DFT results

| Crystal | Symmetry | Functional | Remark | ΔHf [eV per atom] |
|---|---|---|---|---|
| Hg2Pb2STe3 | R3m | DFT-PBEsol | - | -0.09 |
| Mg2Cd2ZnS5 | Imm2 | DFT (r2SCAN) | - | -1.18 |
| RbLi2InBr4Cl2 | P-1 | DFT (r2SCAN) | - | -1.71 |
| CuPd2Sc | I4/mmm | rev-vdW-DF2 | - | -0.70 |
| IrCuGaAl | Cmme | vdW-DF3-opt1 | doubtful: it includes the strain energy of another functional's geometry | -0.51 |
| CuSrCl4 | I4/mcm | DFT (LDA) | not the ground state; doubtful: it includes the strain energy of another functional's geometry | -1.63 |
| Ba3SrSbBr5 | Imm2 | PET-OMat-S+D3(BJ) (machine-learned potential) | - | -2.13 |
| VZr5C6 | P-3m1 | hybrid DFT (HSE06) | doubtful: it includes the strain energy of another functional's geometry | -0.87 |
| Cu2ScY | Fm-3m | SCAN | - | -0.31 |
| GaIn2Ag3O6 | C2/m | DFT (LDA) | - | -1.37 |
| Zn2SrGe2 | C2/m | DFT (r2SCAN) | - | -0.42 |
| Ca2As3PN8 | P1 | DFT (r2SCAN) | - | -0.33 |
| MoTiSi2C4 | P3m1 | r2SCAN+SOC | - | 0.01 |
| InMg2Sr | F-43m | DFT (LDA) | - | -0.24 |
| NiSn2 | Fm-3m | rSCAN | doubtful: it includes the strain energy of another functional's geometry | -0.12 |
| SnTaZrSe6 | P3m1 | rVV10 | - | -0.74 |